Computed values

When a free-standing (001) film of 8 cation layers cut from polar orthorhombic (Pca21) HfO2 (polar axis c, with 2 H2O taken up on each face and 1 × (H⁺ taken off on the positive face and H⁺ added on the negative face) per 26 Å² cell) is calculated with r²SCAN+rVV10 (remark: not checked against measurements), the change from the bulk in the spacing between cation layers 7 and 8 (counted from the polarization's positive face) is -0.6 %.